First-principles data

We ran DFT-HSE06 on monoclinic CsRb5Cl6 (cesium rubidium chloride) (space group C2/m) and found that its theoretical E_gap is 6.3 eV.
When monoclinic CuAuBr4 (copper gold bromide) (space group C2/c) is calculated with DFT-HSE06, the theoretical E_gap is 0.8 eV.
When orthorhombic Sr3PbH2 (strontium lead hydride) (space group Cmcm) is calculated with DFT-HSE06, the theoretical E_gap is 0.5 eV.
When trigonal ordered MgIn1.75Al0.25 (space group P-3m1) is calculated with DFT-r2SCAN, the theoretical E_gap is 0.0 eV.
When monoclinic ScInCl6 (scandium indium chloride) (space group C2) is calculated with DFT-HSE06, the theoretical E_gap is 4.8 eV.
When Zr2FeNiSb2 (space group I-42d) is calculated with DFT-HSE06, the theoretical E_gap is 0.9 eV.
We ran r²SCAN+rVV10 on triclinic C11H10Cl2N2NiO (space group P-1) and found that its theoretical E_gap is 1.4 eV.
We ran DFT-r2SCAN on tetragonal CaAu5In intermetallic (space group I-4m2) and found that its theoretical E_gap is 0.0 eV.